Task: estimate the r2SCAN+rVV10 result for an indium-for-tin substitution in a sheet of SnSeTe (1/8 substitution).
Answer: calculated gap between the highest occupied and lowest unoccupied levels 0.000 eV

Task: estimate the HSE result for a lead-for-titanium substitution (6-fold site) in Ti₄AlN₃ MAX phase (with 4.17% lead).
Answer: calculated gap between the highest occupied and lowest unoccupied levels 0.000 eV

Q: What does r²SCAN give for Pd substituting for Nb in Mg3Nb6O11 in P-3m1 (1 in 12)?
A: The calculated gap between the highest occupied and lowest unoccupied levels is 0.000 eV.

Q: What does r²SCAN give for Bi substituting for Cd in Cd2GeAs4 in Pnma (1 in 8)?
A: The calculated gap between the highest occupied and lowest unoccupied levels is 0.000 eV.